{"formula": "Mo₂VTa₃", "sg": "P4/mmm, No. 123", "xc": "r²SCAN", "nearest neighbours (Ta–Mo) [Å]": 2.76, "nearest neighbours (Ta–V) [Å]": 2.79}
{"formula": "RhZr₄N₂", "sg": "Cmcm, No. 63", "xc": "r²SCAN", "nearest neighbours (Zr–N) [Å]": 2.27, "nearest neighbours (Zr–Rh) [Å]": 2.62}
{"formula": "Rh₂Ti₂SbAs", "sg": "Pm, No. 6", "xc": "r²SCAN", "nearest neighbours (Ti–Rh) [Å]": 2.49, "nearest neighbours (Rh–As) [Å]": 2.53, "nearest neighbours (Rh–Sb) [Å]": 2.60}
{"formula": "Ga₄PdRh₂Y", "sg": "R3̄m, No. 166", "xc": "r²SCAN", "nearest neighbours (Rh–Ga) [Å]": 2.54, "nearest neighbours (Pd–Ga) [Å]": 2.60, "nearest neighbours (Y–Ga) [Å]": 2.97}
{"formula": "CuRhNiSb", "sg": "F4̄3m, No. 216", "xc": "r²SCAN", "nearest neighbours (Ni–Cu) [Å]": 2.63, "nearest neighbours (Ni–Sb) [Å]": 2.63, "nearest neighbours (Rh–Cu) [Å]": 2.63}
{"formula": "IrZr₆Se₂", "sg": "P6̄2m, No. 189", "xc": "r²SCAN", "nearest neighbours (Zr–Ir) [Å]": 2.65, "nearest neighbours (Zr–Se) [Å]": 2.86}
{"formula": "Zn₃Cr₄Y₂C₃", "sg": "C2/c, No. 15", "xc": "r²SCAN", "nearest neighbours (Cr–C) [Å]": 1.99, "nearest neighbours (Y–C) [Å]": 2.41, "nearest neighbours (Zn–Zn) [Å]": 2.67}
{"formula": "YPrTl₂Se₄", "sg": "P2/m, No. 10", "xc": "r²SCAN+rVV10", "nearest neighbours (Y–Se) [Å]": 2.88, "nearest neighbours (Pr–Se) [Å]": 2.97, "nearest neighbours (Tl–Se) [Å]": 3.26}
{"formula": "Cu₃Ti₂", "sg": "I4/mmm, No. 139", "xc": "r²SCAN", "nearest neighbours (Cu–Cu) [Å]": 2.52, "nearest neighbours (Ti–Cu) [Å]": 2.62}
{"formula": "C21H44LiN3Si2", "sg": "P1", "xc": "r²SCAN+rVV10", "nearest neighbours (C–H) [Å]": 1.09, "nearest neighbours (C–N) [Å]": 1.47, "nearest neighbours (Si–N) [Å]": 1.68, "nearest neighbours (Li–N) [Å]": 1.89}
{"formula": "Cu₂BaSi₂", "sg": "Cmcm, No. 63", "xc": "r²SCAN", "nearest neighbours (Cu–Si) [Å]": 2.35, "nearest neighbours (Ba–Si) [Å]": 3.29}
{"formula": "Al₄Ag₆Sr", "sg": "P6̄m2, No. 187", "xc": "r²SCAN", "nearest neighbours (Ag–Al) [Å]": 2.60, "nearest neighbours (Sr–Ag) [Å]": 3.42}